[PBEsol ΔSCF on r²SCAN+rVV10 geometries] Ru(0001) surface with a 1/4 ML p(2×2) oxygen adlayer in hcp hollow sites, Al atom (bonded to 3 N, and to O of the surface) of intact adsorbed Al(NMe2)3, adsorbate coverage of 0.99 per nm² (remark: not checked against measurements): core-level Al 2p3/2 binding-energy shift (relative to Al bonded to 3 N in gaseous Al(NMe2)3, after adding the adsorbate-free surface's work function) = -0.30 eV
[DFT-r2SCAN] a-InGaZnO4 at a low density of 4.75 g/cm³, In atom (neighbours O at 2.07, 2.08, 2.12, 2.17 and 2.22 Å; nearest metal Ga at 2.84 Å; 5.06 Å from the defect) at an O vacancy (charge +1; the missing O was bonded to 1 In and 2 Ga; nearest metals In at 1.7 Å, Ga at 1.8 Å, Ga at 2.3 Å, Ga at 3.2 Å and Ga at 3.6 Å) (remark: not checked against measurements; a learned potential made the glass; this method's Ga and In couplings were 30 to 70% too small in two measured radicals; the isotropic part lacks core polarization; this form is never the stable one in HSE06): ¹¹⁵In isotropic hyperfine coupling constant = 298 MHz, smallest-magnitude principal value of the ¹¹⁵In hyperfine tensor = 291 MHz, intermediate-magnitude principal value of the ¹¹⁵In hyperfine tensor = 291 MHz, principal value of A(¹¹⁵In) with the largest magnitude = 310 MHz
[B2GP-PLYP-D3(BJ)//ωB97X-D3(BJ)] gas-phase dissociative ionization e⁻ + SeMeBr → SeBr + CH3⁺ + 2 e⁻ (remark: not checked against measurements): minimum energy thermochemically required for the reaction at 0 K = 12.26 eV
[vdW-DF2] AlCl3 on clean TiN(100), not dissociated, surface concentration 0.86E14 cm-2: shortest bond length between an Al atom of the adsorbate and an N atom of the surface = 1.88 Å
[rev-vdW-DF2] AlH2Br* ⟶ AlH2* + Br* at the Al-terminated (110) facet of γ-phase TiAl (remark: this method missed its lab check): transition-state energy relative to the gas-phase reactant = -1.68 eV
[optB88-vdW//rev-vdW-DF2] an adlayer of NH2 on Si-terminated CoSi2(111), 1.12 nm² cell (remark: not checked against measurements; the surface itself rearranges; may be far too high, as forms that rebuild the surface were set aside): E_f per adsorbate at 17.0 nm⁻² (average, referenced to NH3(g) and H2(g)) = 0.02 eV
[harmonic transition-state theory on optB88-vdW//rev-vdW-DF2] the reaction EtCpH* → (EtCp)* + H* on Al/Ni-terminated NiAl(110), EtCpH: 1-ethylcyclopentadiene (remark: the same calculation in rev-vdW-DF2 missed its lab check on barriers): log10(kf/s⁻¹) at 200 °C = 9.7, log10(kf/s⁻¹) at 300 °C = 10.4, log10(kf/s⁻¹) at 400 °C = 10.9, 300 °C reverse rate constant per site at unit coverages, log10(k/s⁻¹) = 9.0, log10 of the reactive sticking coefficient at 300 °C = -1.0
[DLPNO-CCSD(T)/CBS//B3LYP-D4 plus ωB97M-V/SMD solvation] Si-Ge bond breaking by HF(aq) in SiGe modeled as a Si(GeH3)(OH)2-GeH3 cluster, associative attack at 1 molar etchant, with 3 more water molecules included explicitly (remark: this method missed its lab check; in ωB97M-V/SMD it lies below a neighboring minimum, so is no barrier from that side): Gibbs energy ΔG of transition state 3 (hydrogen transfer step) with respect to infinitely separated reactants at 25 °C = 40.0 kJ/mol
[PBE0-D3(BJ)//ωB97X-D3(BJ)] electron-induced loss of a singly charged hydrogen cation from gas-phase CH2Cl2 leaving neutral CHCl2 and 2 free electrons: minimum energy thermochemically required for the reaction at 0 K = 17.50 eV
[r²SCAN+rVV10] polar orthorhombic ZrO2 (space group Pca2_1) with 12.5% of the cations replaced by Lu and 12.5% by Nb, 0 GPa, Zr24Lu4Nb4O64 quasirandom supercell, single configuration: effective coordination number of Lu = 6.7, d_mean(Lu), bond length = 2.227 Å, effective coordination number of Zr = 6.7, d_mean(Zr), bond length = 2.144 Å, effective coordination number of Nb = 6.3, d_mean(Nb), bond length = 2.036 Å
[r²SCAN on HSE06 geometries] monoclinic HfO2 (P21/c), interstitial Ti, charge +1, spin 1/2, about Ci symmetry, nucleus: Ti with 6 O at 2.02 to 2.52 Å and 2 Hf at 2.51 Å, part of the defect and with the most spin: site spin magnetisation (Voronoi-cell integration) = 0.659 electrons
[r²SCAN (VASP)] GaAs (gallium arsenide) (F-43m), S substituting for As at an extrinsic stacking fault (ESF) on (111), q = +1 (remark: not checked against measurements; uncertain by about 0.005 eV from the potential step across the fault): dopant segregation energy at the site closest to the fault plane, taken from the side of the polar fault with the lower dopant energy, negative values meaning segregation is favored = -0.001 eV, minimum segregation energy over sites near the planar fault, for the side of the polar fault on which the defect has the lower energy, negative if bound to the fault = -0.019 eV
[LC-ωPBE-D3(BJ)/SMD//B3LYP-D4] Si nitride Si-N scission by H2SO4 (Si(OH)3-NHSiH3 cluster, aqueous phase), associative route in 1 M pre-associated etchant with 3 extra explicit solvent waters (remark: this method missed its lab check; the change with temperature is unreliable; ωB97M-V's Si-N barriers are far below those from measured etch rates): log10 of the pseudo-first-order Eyring rate constant per bond in s⁻¹ at 80 °C and 1 mol/L preassociated etchant = 6.7, log10 of the pseudo-first-order Eyring rate constant per bond in s⁻¹ at 160 °C and 1 mol/L preassociated etchant = 5.8
[DFT-PBEsol] H/Si(100)-(2×1) at 1 ML coverage (one H on each dimerized Si), band of the bend of CH bonded to two C and Hf (mixed with the rock of CH3 bonded to N; the 2nd highest in wavenumber of 6 such; one mode per cell) at the reacting site after the step Si-H* + HfCp(NMe2)3 → Si-Hf(C5H5)(NMe2)2* + HNMe2, cell area 1.2 nm² (remark: not checked against measurements; the product may have lower forms): surface-normal component of the infrared intensity per cell = 0.0 km/mol
[DFT-HSE06] O interstitial in amorphous In-Ga-Zn-O (In:Ga:Zn = 2:1:1), peroxo site (q = 0 geometry), O(1)–In 2.12/2.22 Å, O(2)–Zn 2.01 Å, O(2)–In 2.16 Å (remark: a learned potential made the glass; not checked against measurements, and a related check on crystals missed; one site in one model): ε(0/2−) − Ev = 1.92 eV
[rev-vdW-DF2] titanium incorporated at one Sc lattice site 4.8 Å beneath the ScSi(010) surface (Sc-terminated), axes c < a < b: height h of Ti above the top atoms of the bare surface = -4.89 Å, Δr(Ti) relative to the lattice site = 0.07 Å, r(Ti–nearest Si) = 2.67 Å, r(Ti–nearest Sc) = 3.24 Å, net charge on titanium (Bader partitioning) = 1.09 e, largest shift in a host atom's position = 0.14 Å